Al2GaP3 (Amm2, no. 38) by r²SCAN => magnetic moment 0.00 μB/atom
Ag2Br4Hg (Cmmm, no. 65), (001) slab by r2SCAN+rVV10 => surface energy σ 0.32 J m⁻²
Bi2O13Pb2Ti4 (Imm2, no. 44), (301) slab by r²SCAN => surface energy σ 0.71 J m⁻²
CuO3Ra2 (Immm, no. 71) by r2SCAN+U => crystal density 8.45 g/cc, formation energy ΔEcp relative to the most competing phases -14 meV/atom
SrBi2O4 (C2/m), gap: HSE06, wavelength: 193, period: 100, width: 30, height: 120 by Meep, on r2SCAN with the gap of HSE06 => WGP extinction ratio at 193 nm 37.8 dB, 193 nm transmittance as a wire-grid polarizer 36 %
Bi5Pd3Te (P3m1, no. 156) by GGA-PBEsol => calculated energy gap 0.00 eV
FeAsP (Pmn21), temperature: 900, bands: hse06, carriers: holes, doping: 19 by strained cells' stresses (r2SCAN) => P-wave modulus M as provided to AMSET 361 GPa
HNb11Tc6 (I-4m2, no. 119) by r²SCAN => compression modulus 227 GPa
Au3Ge2Si3P6 (I-43m) by r²SCAN => crystal density 6.37 g/cc
CuO3Sr2 (Immm, no. 71) by r2SCAN+U => calculated Kane energy parameter of the lowest vertical band-to-band transition 1.20 eV, calculated blueshift of the optical absorption onset from the electronic band gap 0.10 eV, optical birefringence at 589 nm 0.624, RI at 589 nm 1.63
AsSb3Sn2Zn2 (C2, no. 5) by r2SCAN+rVV10 => BTE-calculated LTC along the a axis at room temperature using r2SCAN 11.05 W m⁻¹ K⁻¹, κL along b at room temperature (r2SCAN, phonon BTE) 10.99 W m⁻¹ K⁻¹, c-axis lattice thermal conductivity at room temperature from the Boltzmann transport equation with r2SCAN 10.90 W m⁻¹ K⁻¹, mean free path above which phonons carry half of the heat at room temperature (Boltzmann transport, r²SCAN) 202.3 nm, isotropic average of the lattice thermal conductivity tensor at room temperature without isotopic disorder (phonon Boltzmann equation, r2SCAN meta-GGA) 11.17 W m⁻¹ K⁻¹, Γ_4ph/Γ_total of heat-carrying phonons at room temperature (r2SCAN, BTE) 11.9 %
Au3CuRb3 (Cmcm, no. 63) by r2SCAN+rVV10 => magnetic moment 0.00 μB/atom
Al2GeTe (I-42d, no. 122), temperature: 300 by Boltzmann equation in r2SCAN+rVV10 => r2SCAN BTE lattice thermal conductivity at room temperature, averaged over x, y and z 22.42 W m⁻¹ K⁻¹, smallest eigenvalue of the κL tensor at room temperature (r2SCAN-BTE) 21.21 W m⁻¹ K⁻¹, κL,max/κL,min at room temperature (r2SCAN, BTE) 1.09, average phonon broadening relative to mode frequency at room temperature from the BTE with the r2SCAN functional 0.73 %, ratio of coherence conductivity κc to total lattice thermal conductivity κL at room temperature (BTE with the r2SCAN functional) 0.72 %
Cd2RaSb2 (Pnma, no. 62), temperature: 600, bands: hse06, carriers: electrons, doping: 19 by AMSET without the carriers' screening of phonons (r2SCAN's bands fitted to HSE06's, with spin-orbit coupling) => n-type Seebeck coefficient S (10¹⁹ cm⁻³, 600 K, AMSET) -316 μV K⁻¹, peak n-type thermoelectric power factor S²σ at 600 K from AMSET 18.7 μW/(cm K²), n-type PF_max at 600 K (AMSET, best axis) 40.9 μW/(cm K²), thermoelectric power factor (PF) anisotropy ratio, best/worst axis, with electron doping optimised for the best axis (AMSET, T = 600 K) 5.5, peak dimensionless figure of merit for electron carriers at 600 K with an assumed phonon thermal conductivity κph 0.74
CoNb4Si (P4/mcc, no. 124) by r²SCAN => volume 15.9 Å^3/atom
Al2Ba3Bi4 (C2/c, no. 15), temperature: 300 by r²SCAN => c-axis lattice thermal conductivity at room temperature from the Boltzmann transport equation with r2SCAN 0.53 W m⁻¹ K⁻¹